GGA-PBEsol gives a single Nb adatom at a close-packed step of Rh(100) an energy change on moving from the terrace to the foot of the step of -0.442 eV.
HSE06 on r2SCAN geometries gives a Zn atom (bonded to 4 O; 3.52 Å from the defect) at an O vacancy holding two H (charge +2; as one H on metal and a hydroxyl; the missing O was bonded to 4 In; nearest metals In at 1.9 Å, In at 2.4 Å, In at 2.5 Å, In at 2.9 Å and Zn at 3.5 Å) in indium zinc oxide (amorphous, 2 In per 1 Zn) (remark: such values missed their lab check; a learned potential made the glass) a ⁶⁷Zn quadrupole coupling constant (C_Q) of 10.5 MHz.